First-principles data

formula & symmetry & system & functional & remark & result & experiment \\
\hline
Li$_2$HfF$_6$ & No. 162 & at 9 GPa & GW (G₀W₀@HSE06) & - & computed smallest direct gap 12.90 eV & - \\
SiH$_2$Br$_2$ & No. 15 & - & HSE06+D3 & - & computed smallest direct gap 6.226 eV & - \\
In$_3$AlAs$_2$Sb$_2$ & No. 115 & - & r²SCAN & - & computed smallest direct gap 0.289 eV & - \\
La$_3$Au$_3$Sb$_2$AsH$_3$ & No. 146 & - & vdW-DF-cx & - & computed smallest direct gap 0.621 eV & - \\
MgZn4Se2Te3 & R3m & - & PBEsol+D3 & - & computed smallest direct gap 0.795 eV & - \\
CaBi$_2$O$_6$ & No. 162 & +0.5% equibiaxial strain in (10$\bar{1}$0) & MN15 & - & computed smallest direct gap 4.699 eV & - \\
InAl$_4$BAs$_6$ & No. 8 & - & DFT-LDA & - & computed smallest direct gap 0.250 eV & - \\
C$_{14}$H$_{24}$Ge$_2$ & No. 12 & - & sX-LDA & - & computed smallest direct gap 5.257 eV & - \\
Al$_5$As$_4$Sb & No. 82 & +0.75% axial strain in the [001] direction & DD-r2SCANH & - & computed smallest direct gap 2.498 eV & - \\
KBaP & No. 216 & +2.4% equibiaxial strain in (110) & r²SCAN & - & computed smallest direct gap 1.487 eV & - \\
Pb$_5$CdSeTe$_5$ & No. 156 & - & HSE & - & computed smallest direct gap 1.243 eV; hole mass (harmonic mean over directions) 0.233 m_e & - \\
Li3NbS2Se2 & Cmm2 & -1.6% biaxial strain in the (100) plane & AM05 & - & computed smallest direct gap 2.810 eV & - \\
α-B & - & +2.4% equibiaxial strain in (11$\bar{2}$0) & LMBJ & - & computed smallest direct gap 2.111 eV & B (amorphous): smallest direct gap 1.38 eV (film, from spectral dependence of imaginary permittivity, optical constants) \\
La2O3 & P-3m1 & on the lattice of Pu2O3 & HSE & doubtful: it relaxed to a cell whose proportions differ from the given one's by over 8% & computed smallest direct gap 5.341 eV & La2O3 (C-form, Ia-3): optical gap 5.6 eV (film, onset of strong absorption, UV absorption edge) \\
Sn$_2$BiScSe$_2$S$_3$ & No. 8 & +3.6% equibiaxial strain in (001) & OFR2 & - & computed smallest direct gap 0.844 eV & - \\
Ca$_2$ScBiO$_6$ & No. 148 & - & HSEsol & - & computed smallest direct gap 4.167 eV & - \\
Cd$_5$HgS$_3$TeSe$_2$ & No. 8 & -2.4% biaxial strain in (001), no Poisson relaxation & r²SCAN & - & computed smallest direct gap 0.662 eV & - \\
TeI$_4$ & No. 141 & -1.2% equibiaxial strain in (001) & HSEsol & doubtful: the step to a band edge, which was taken from another method's bands, may not hold here & computed smallest direct gap 2.461 eV & - \\
K$_2$PdSe$_2$ & No. 36 & - & HSE & - & computed smallest direct gap 2.359 eV; median energy of the optical transitions 5.387 eV & - \\
MgAg$_2$SiSe$_4$ & No. 121 & - & CAM-B3LYP & - & computed smallest direct gap 4.433 eV & - \\
RbPb$_2$F$_5$ & No. 139 & - & HSE & - & computed smallest direct gap 4.974 eV & - \\
SrAu$_2$SnSe$_4$ & No. 23 & at 4 GPa & mBJ & - & computed smallest direct gap 0.612 eV & - \\
Pb$_2$Ti$_4$O$_9$F$_2$ & No. 12 & +2% biaxial strain in (010), no Poisson relaxation & PBE0 & - & computed smallest direct gap 4.719 eV & - \\
CdPb$_2$ZnO$_4$ & No. 44 & at 2.5 GPa & revTPSS & - & computed smallest direct gap 1.464 eV & - \\